| Compound | Symmetry | System | Functional | Remark | Result |
|---|---|---|---|---|---|
| CaTa₂O₆ | No. 62 | carriers: electrons | HSE | - | electron mass in HSE06, in the lightest direction 0.89 mₑ; electron mass in HSE06, in the heaviest direction 6.87 mₑ; assured density-of-states mass of the electrons in HSE06 2.02 mₑ; complexity factor of the electrons in HSE06 1.4; assured complexity factor of the electrons in HSE06 1.4; least vertical distance from the electrons' band to the next, near its edge, in HSE06 0.10 eV |
| Sc₄Sn₃O₁₂ | No. 2 | carriers: electrons | HSE | - | electron mass in HSE06, in the lightest direction 0.44 mₑ; electron mass in HSE06, in the heaviest direction 0.58 mₑ; assured density-of-states mass of the electrons in HSE06 0.49 mₑ; complexity factor of the electrons in HSE06 1; assured complexity factor of the electrons in HSE06 1; least vertical distance from the electrons' band to the next, near its edge, in HSE06 1.31 eV |
| BaMg₃Ga₂Ge₂O₁₀Cl₂ | No. 2 | carriers: electrons | HSE | - | electron mass in HSE06, in the lightest direction 0.35 mₑ; electron mass in HSE06, in the heaviest direction 0.42 mₑ; assured density-of-states mass of the electrons in HSE06 0.37 mₑ; complexity factor of the electrons in HSE06 1; assured complexity factor of the electrons in HSE06 1; least vertical distance from the electrons' band to the next, near its edge, in HSE06 1.39 eV |
| CaFeMoSb₂(PO₄)₆ | No. 146 | carriers: both | HSE | without spin-orbit coupling | electron mass in HSE06, in the lightest direction 23.97 mₑ; electron mass in HSE06, in the heaviest direction 30.87 mₑ; assured density-of-states mass of the electrons in HSE06 7.90 mₑ; complexity factor of the electrons in HSE06 0.2; assured complexity factor of the electrons in HSE06 0.2; least vertical distance from the electrons' band to the next, near its edge, in HSE06 0.01 eV |
| Bi₄Ga₂O₉ | No. 14 | carriers: electrons | HSE | - | electron mass in HSE06, in the lightest direction 0.98 mₑ; electron mass in HSE06, in the heaviest direction 3.09 mₑ; assured density-of-states mass of the electrons in HSE06 1.38 mₑ; complexity factor of the electrons in HSE06 1.6; assured complexity factor of the electrons in HSE06 0.6; least vertical distance from the electrons' band to the next, near its edge, in HSE06 0.10 eV |
| Ga3AlO6 | P21/m | carriers: electrons | HSE | - | electron mass in HSE06, in the lightest direction 0.30 mₑ; electron mass in HSE06, in the heaviest direction 0.35 mₑ; density-of-states mass of the electrons in HSE06 0.32 mₑ; assured density-of-states mass of the electrons in HSE06 0.32 mₑ; complexity factor of the electrons in HSE06 1; assured complexity factor of the electrons in HSE06 1 |
| ordered BeGe₀.₅Si₃.₅O₉ | No. 1 | carriers: electrons | HSE | - | electron mass in HSE06, in the lightest direction 0.56 mₑ; electron mass in HSE06, in the heaviest direction 1.06 mₑ; assured density-of-states mass of the electrons in HSE06 0.68 mₑ; least vertical distance from the electrons' band to the next, near its edge, in HSE06 0.97 eV; least vertical distance from the electrons' band to the next, near its edge, in HSE06, up to 5 eV 0.97 eV |